According to r2SCAN, Sc2Rh3Sn (P-3m1) has an ε″ (interband, 3 eV) of 9.5 and an ε″ (interband, 5 eV) of 14.
According to r2SCAN, La2HfPt4Ge3 (P-4m2, #115) has an ε″ (interband, 3 eV) of 13 and an ε″ (interband, 5 eV) of 9.0.
According to r2SCAN, Pd5AuGa6 (Cmmm) has an ε″ (interband, 0.5 eV) of 36, an ε″ (interband, 0.75 eV) of 29, an ε″ (interband, 1 eV) of 26, an ε″ (interband, 1.25 eV) of 22, an ε″ (interband, 1.5 eV) of 14 and an ε″ (interband, 2 eV) of 13.
According to r2SCAN, La5PdZn4 (P4/mmm, #123) has an ε″ (interband, 0.5 eV) of 62, an ε″ (interband, 0.75 eV) of 41, an ε″ (interband, 1 eV) of 37, an ε″ (interband, 1.25 eV) of 27, an ε″ (interband, 1.5 eV) of 25 and an ε″ (interband, 2 eV) of 19.
At the r2SCAN level, ErCoGa5 (P4/mmm, #123) shows an ε″ (interband, 0.5 eV) of 35, an ε″ (interband, 0.75 eV) of 33, an ε″ (interband, 1 eV) of 28, an ε″ (interband, 1.25 eV) of 25, an ε″ (interband, 1.5 eV) of 23 and an ε″ (interband, 2 eV) of 23.
According to r2SCAN, ScSi3 (Cmcm, #63) has an ε″ (interband, 3 eV) of 16 and an ε″ (interband, 5 eV) of 12.
At the r2SCAN level, LaPdScS3 (P21/m, #11) shows an ε″ (interband, 3 eV) of 8.6 and an ε″ (interband, 5 eV) of 7.9.
At the r2SCAN level, Y8RhGa2 (C2/m, #12) shows an ε″ (interband, 0.5 eV) of 56, an ε″ (interband, 0.75 eV) of 44, an ε″ (interband, 1 eV) of 37, an ε″ (interband, 1.25 eV) of 27, an ε″ (interband, 1.5 eV) of 24 and an ε″ (interband, 2 eV) of 18.
At the r2SCAN level, Zr6C3O2N (C2/m, #12) shows an ε″ (interband, 3 eV) of 3.5 and an ε″ (interband, 5 eV) of 6.4.
According to r2SCAN, ZrTi3As2P2 (P3m1, #156) has an ε″ (interband, 3 eV) of 16 and an ε″ (interband, 5 eV) of 9.1.
At the r2SCAN level, Pd7SnBi2P2 (I4/mmm) shows an ε″ (interband, 0.5 eV) of 60, an ε″ (interband, 0.75 eV) of 39, an ε″ (interband, 1 eV) of 37, an ε″ (interband, 1.25 eV) of 50, an ε″ (interband, 1.5 eV) of 39 and an ε″ (interband, 2 eV) of 24.
At the r2SCAN level, Zr6Sn2Si (P-62m, #189) shows an ε″ (interband, 3 eV) of 17 and an ε″ (interband, 5 eV) of 8.5.
At the r2SCAN level, BaGa4Ge3 (P4/mmm, #123) shows an ε″ (interband, 3 eV) of 22 and an ε″ (interband, 5 eV) of 5.3.
At the r2SCAN level, Sr2MgAg3In4 (P-4m2, #115) shows an ε″ (interband, 0.5 eV) of 73, an ε″ (interband, 0.75 eV) of 35, an ε″ (interband, 1 eV) of 20, an ε″ (interband, 1.25 eV) of 16, an ε″ (interband, 1.5 eV) of 19 and an ε″ (interband, 2 eV) of 7.3.
According to r2SCAN, Cu3AuGe (Cmcm, #63) has an ε″ (interband, 0.5 eV) of 35, an ε″ (interband, 0.75 eV) of 30, an ε″ (interband, 1 eV) of 41, an ε″ (interband, 1.25 eV) of 35, an ε″ (interband, 1.5 eV) of 29 and an ε″ (interband, 2 eV) of 13.
At the r2SCAN level, Ti4RuRh3 (P4/mmm, #123) shows an ε″ (interband, 0.5 eV) of 53, an ε″ (interband, 0.75 eV) of 29, an ε″ (interband, 1 eV) of 20, an ε″ (interband, 1.25 eV) of 19, an ε″ (interband, 1.5 eV) of 18 and an ε″ (interband, 2 eV) of 17.